Calculated properties

monoclinic Na5Ru3O10 (space group C2/m, monoclinic) | DFT (r2SCAN) | maximum on-site magnetic moment: 1.45 Bohr magnetons | μ_0M_s: 0.00 T